Calculated properties

GGA-PBEsol run on ordered MgSn0.5Si0.5N2 (space group I-42m), at p = 4 GPa finished: lowest optical phonon at the zone centre (negative if imaginary) = 199.7 cm⁻¹, mean electronic relative permittivity = 5.347, long-wavelength refractive index (mean over directions) = 2.312, birefringence (extraordinary less ordinary index) = -0.185
HSE06 run on Pd2Ti (space group I4/mmm), -1% [001] uniaxial strain finished: lowest optical phonon at the zone centre (negative if imaginary) = 140.3 cm⁻¹
r²SCAN run on ScN (space group P-6m2) (remark: doubtful) finished: lowest optical phonon at the zone centre (negative if imaginary) = -136.3 cm⁻¹
PET-OMat-S (machine-learned potential) run on Pt2Mn3 (space group P4/mmm), under uniaxial strain of +2% in the [100] direction, other dimensions fixed (remark: not the ground state) finished: lowest optical phonon at the zone centre (negative if imaginary) = 42.05 cm⁻¹
GGA-PBEsol run on rocksalt ScSe (space group Fm-3m), -0.75% biaxial strain parallel to (110) finished: lowest optical phonon at the zone centre (negative if imaginary) = 246.6 cm⁻¹
EAM (force field) run on CuPd5 (space group P4/mmm) finished: lowest optical phonon at the zone centre (negative if imaginary) = 68.16 cm⁻¹
rVV10 run on SiSSe (space group C2/m) finished: lowest optical phonon at the zone centre (negative if imaginary) = 63.12 cm⁻¹
r2SCAN+D3(BJ) run on Be6S5O (space group P31m) finished: lowest optical phonon at the zone centre (negative if imaginary) = 182.3 cm⁻¹, mean electronic relative permittivity = 4.900, long-wavelength refractive index (mean over directions) = 2.214, birefringence (extraordinary less ordinary index) = 0.019